[GGA-PBEsol] TaWMo (P3m1), (11-20) slab, 11.3 Å film (remark: doubtful: it includes the strain energy of another functional's geometry): surface energy = 3.22 J/m2